First-principles data

When an extra Na atom in organosilicate glass (SiCOH) with one methyl group to three Si (in charge state +1, mean value across supercells) is calculated with DD-PBE0 on r2SCAN geometries (remark: not checked against measurements; the glass is a bond-switching model), the activation barrier for moving 10 Å from the ground-state site is 0.63 eV.